Simulation summary

Tl2Cd2TeO6 (C2/m) by DFT-HSE06 → calculated lowest direct bandgap 2.54 eV, calculated band gap in the presence of spin-orbit coupling 2.08 eV, calculated smallest direct gap including spin–orbit coupling (SOC) 2.47 eV
CsLiCeCl6 (P-31c) by r2SCAN+rVV10 → calculated lowest direct bandgap 1.94 eV